Calculated properties

Compound  Space group  experiment  Method  Remark  Enthalpy of formation [eV atom⁻¹]
LaAlSe2  Pmn2_1  -  r²SCAN  -  -1.52
Ta2Ru2IrCo3  C2/m  -  HSE06  -  -0.07
MnCo5Sb  P4/mmm  -  PBEsol  -  0.09
Ba2AgAu4Bi3  P-4m2  -  mBEEF  doubtful: it includes the strain energy of another functional's geometry  -0.63
Ag2SI4  I4/m  -  optB88-vdW  -  -0.34
B5N4Sb  I-4m2  -  SevenNet-l3i5 (machine-learned potential)  -  -0.58
ErPdSn  P-62m  -  MS1  doubtful: it includes the strain energy of another functional's geometry  -1.14
ZrSnPtTe6  Cm  -  r²SCAN  doubtful: it includes the strain energy of another functional's geometry  -0.50
SnZr2Se3Te3  Cm  -  rVV10  -  -0.74
LaAsO3  R3m  -  SevenNet-0+D3(BJ) (machine-learned potential)  -  -2.41
Ga5PAsSb3  Imm2  -  PET-OMAD-S (machine-learned potential)  -  -0.18
Lu4Te3S3  Pm  -  r2SCAN+D3(BJ)  doubtful: it includes the strain energy of another functional's geometry  -1.90
SiGe5  P-4m2  -  SOGGA  -  0.01
MgSeO4  I-4  MgSeO4 (phase not stated): formation enthalpy -968.51 kJ/mol (298 K)  BLYP  doubtful: it includes the strain energy of another functional's geometry  -1.39
Mo2TaW2N5  P3m1  -  MACE-MPA-0 (machine-learned potential)  -  -0.46
LiNa2CuO2  I4/mmm  -  PBEsol  -  -1.20